{"compound": "near-interface oxygen vacancy with H and F added to it in the a-SiO₂/a-InGaZnO₄ stack (model 2)", "system": "0.5 Å from interface 2 on the amorphous InGaZnO₄ side", "method": "HISS", "remark": "one site in one model; the defect moves or rebonds away from this site; a lower structure may be missing; not checked against measurements", "binding energy (positive if bound) relative to a free H atom and a free F atom (charge +2 before and after) [eV]": 7.60, "binding energy (positive if bound) relative to a free H atom and a free F atom (Fermi level at the VBM of amorphous InGaZnO4) [eV]": 7.60, "binding energy (positive if bound) relative to a free H atom and a free F atom (Fermi level at mid-gap of amorphous InGaZnO4) [eV]": 7.60, "binding energy (positive if bound) relative to a free H atom and a free F atom (Fermi level at the CBM of amorphous InGaZnO4) [eV]": 7.60}